{"formula": "Y2Zr4Pt5Rh", "sg": "I4/mmm, no. 139", "xc": "DFT (r2SCAN)", "remark": "doubtful: the cell and its end members may not have kept one structure", "E_mix (ref. YZr2Rh3 and YZr2Pt3, both P4/mmm) [meV/atom]": -9.145}
{"formula": "YZr2Pt2Rh", "sg": "I4mm", "xc": "hybrid DFT (HSE06)", "remark": "doubtful: the cell and its end members may not have kept one structure", "E_mix (ref. YZr2Rh3 and YZr2Pt3, both P4/mmm) [meV/atom]": -2.201}